Computed values

formula; system; theory; remark; maximum recoil energy Er,max of Si slab atoms [eV]; maximum recoil energy Er,max of O slab atoms [eV]; maximum recoil energy Er,max of H slab atoms [eV]; maximum recoil energy Er,max of F slab atoms [eV]
HF-dosed α-quartz SiO2(0001) (9.7 geminal silanols nm⁻², 2.8 HF nm⁻²); one impact of a neutral 25 eV Ar atom, incident along the normal, on a line that passes 1.49 Å from H 2.4 Å above the top and 1.65 Å from O 1.6 Å above the top, slab at 0 K; r²SCAN molecular dynamics; "the total energy wasn't well conserved; one trajectory, not a mean"; 2.28; 8.41; 0.44; 0.17